Calculations on a surface Hf atom (bonded to 5 O, and to Cl of the adsorbate; 1.9 Å below the adsorbate-free surface's top heavy atom) beside reacted HfCl4 (split into Cl3Hf (on Hf and O) and Cl (on Hf)) on clean surface of HfO<sub>2</sub> in the amorphous phase (at a coverage of 0.84/nm²) with PBEsol ΔSCF on r²SCAN+rVV10 geometries (remark: its lab check passed, but had no case like this; one small patch, and a learned potential made the glass; other products may be lower; less sure for a transition metal in a compound) yield a hafnium 4f7/2 core-electron binding energy shift (ΔCEBE) from the same level in the substrate of -0.17 eV.